| Compound | Space group | Case | Functional | net Bader charge of one zirconium atom located 5.2 Å from the centre of the defect [e] |
|---|---|---|---|---|
| hafnium zirconate (HfZrO4) | Pc | Sc on the Hf site paired with an interstitial H atom, polar o-phase, (001) planes stacked Hf/Zr/Hf/Zr, q = -2 | r2SCAN meta-GGA | 2.66 |